First-principles data

Hg4Po3Te (Pm), (110) surface / r²SCAN+rVV10 (remark: perhaps lowered by a distortion) / surface energy 0.17 J m-2
Nb6BiSb (Fmmm), (001)-oriented surface / DFT-r2SCAN / surface energy 1.49 J m-2
BeH(BH4) (I212121), (011)-oriented surface / DFT-r2SCAN / surface energy 0.25 J m-2
MgVSiO4 (Imma), (110)-oriented surface / r²SCAN+U (remark: may be polar) / surface energy 2.02 J m-2
CsRb2TlAt4 (R-3m), (01-12)-oriented surface / r²SCAN+rVV10 / surface energy 0.23 J m-2
Fe2CoPt (P4/mmm), (001)-oriented surface / DFT-r2SCAN / surface energy 2.28 J m-2
zirconium oxysulfide (P213), (210)-oriented surface / DFT-r2SCAN / surface energy 1.06 J m-2
Y6Fe3Ni (Cm), (20-1)-oriented surface / DFT-r2SCAN / surface energy 0.95 J m-2
MgZr2CN2 (P-3m1), (01-12)-oriented surface / DFT-r2SCAN / surface energy 1.36 J m-2
Li3Mn4N4 (I-42m), (103)-oriented surface / DFT-r2SCAN (remark: perhaps lowered by a distortion) / surface energy 0.87 J m-2
MnAl5 (P-62m), (10-10) surface / DFT-r2SCAN / surface energy 1.19 J m-2
BaCa3TiAs4 (P-43n), (100)-oriented surface / DFT-r2SCAN / surface energy 0.65 J m-2
Zr2Nb4Mn7 (R-3m), (01-18)-oriented surface, spin polarization neglected / DFT-PBEsol / surface energy 2.90 J m-2
Be4SiN4 (P-43m), (100) surface / DFT-r2SCAN / surface energy 2.46 J m-2
K2Sn2Se3 (Pmmn), (121)-oriented surface / r²SCAN+rVV10 (remark: perhaps lowered by a distortion) / surface energy 0.21 J m-2
Cd8O7Te (Fm-3m), (100)-oriented surface / DFT-r2SCAN (remark: perhaps lowered by a distortion) / surface energy 0.33 J m-2
ZrNbFe4 (F-43m), (100) surface / r²SCAN+rVV10 / surface energy 2.88 J m-2
CoRhO3 (R3c), (01-12)-oriented surface, spin polarization neglected / DFT-r2SCAN (remark: may be polar) / surface energy 1.68 J m-2
V3Mn3C4 (C2/m), (001) surface / DFT-r2SCAN / surface energy 1.42 J m-2
Nb4MnC4 (I4/m), (001) surface / DFT-r2SCAN / surface energy 1.87 J m-2
Cs2Ba3Bi4 (Pnma), (031)-oriented surface / r²SCAN+rVV10 / surface energy 0.56 J m-2
Ti6Fe24AlSi17 (Immm), (031)-oriented surface, spin polarization neglected / DFT-r2SCAN / surface energy 3.02 J m-2
Ag2Co(SO4)F3 (P1), (110)-oriented surface / DFT-r2SCAN / surface energy 0.31 J m-2
BeGeSb2 (I-42d), (110)-oriented surface / r²SCAN+rVV10 / surface energy 0.90 J m-2
NdRuSi2 (P21/m), (111) surface / DFT-r2SCAN / surface energy 1.51 J m-2
SrCuN (P42/mmc), (101) surface / DFT-r2SCAN / surface energy 1.01 J m-2
Cr5Mn4FeH10 (P4/m), (210)-oriented surface / DFT-r2SCAN / surface energy 1.56 J m-2
NaCrTe2 (P63/mmc), (10-10)-oriented surface / DFT-r2SCAN / surface energy 0.48 J m-2
Sc2RhIr11Sn2B2 (Pmm2), (001)-oriented surface / DFT-r2SCAN / surface energy 2.35 J m-2
Be5SiB2C (I-4m2), (101)-oriented surface / DFT-r2SCAN (remark: may be polar) / surface energy 1.71 J m-2
KFe2Ge3O8(OH)3 (P63/m), (10-10)-oriented surface / r²SCAN+U / surface energy 0.84 J m-2
CrS (C2/c), (011) surface / DFT-r2SCAN / surface energy 0.72 J m-2